Computed values

Calculations on Ni5PtFe [R3m] with DFT-PBEsol yield a DOS near EF (about ±0.4 eV) of 1.309 states/eV per atom, a spin polarisation in the vicinity of the Fermi level of -58.36 % and a maximum local spin moment of 2.599 Bohr magnetons.
With DFT (r2SCAN), we obtain for neutral N at an interstitial site in IrSc3Y3Te2 [P31m] (27-atom supercell) a DOS near EF (about ±0.4 eV) of 0.753 states/eV per atom.
With DFT-PBEsol, we obtain for Au2NbTa3 [Fmm2] a DOS near EF (about ±0.4 eV) of 0.857 states/eV per atom and an enthalpy of mixing ΔH_mix from the I4/mcm end members Nb2Au and Ta2Au of -0.839 meV atom⁻¹.
With DFT-PBEsol, we obtain for a Tl dopant on an Al site in AlMoV4 [P4/mmm] (1/4 substitution) a DOS near EF (about ±0.4 eV) of 0.972 states/eV per atom.
Calculations on Hf substituting for Nb (4-fold site) in Ba2Nb5O9 [P4/mmm] (10% Hf) with r²SCAN+SOC yield a DOS near EF (about ±0.4 eV) of 0.210 states/eV per atom.
With hybrid DFT (HSE06), we obtain for Zn2Cu5CdAu8 [P-1] (intermediate defect pair) a DOS near EF (about ±0.4 eV) of 0.247 states/eV per atom.
Calculations on neutral H at an interstitial site in SnAlPt5 [P4/mmm] (28-atom supercell) with r²SCAN+SOC yield a DOS near EF (about ±0.4 eV) of 0.381 states/eV per atom.
Calculations on dhcp FeH [P63/mmc] with DFT-PBEsol yield a DOS near EF (about ±0.4 eV) of 0.649 states/eV per atom, a spin polarisation in the vicinity of the Fermi level of -2.38 % and a maximum local spin moment of 1.940 Bohr magnetons.
Calculations on a neutral vacancy on the vanadium sublattice in PdVS2 [P-6m2] (36-atom supercell) with DFT (r2SCAN) yield a DOS near EF (about ±0.4 eV) of 0.536 states/eV per atom.
With DFT (r2SCAN), we obtain for a Zn dopant on a Ga site in GaRh2LaGe [I4mm] (1/5 substitution) a DOS near EF (about ±0.4 eV) of 0.480 states/eV per atom.
With hybrid DFT (HSE06), we obtain for a N dopant on an O site in Ta2BaKO6 [I4/mmm] (1/18 substitution) a DOS near EF (about ±0.4 eV) of 0.136 states/eV per atom.
With r²SCAN+SOC, we obtain for Hf2ZnC [P63/mmc] a DOS near EF (about ±0.4 eV) of 0.514 states/eV per atom.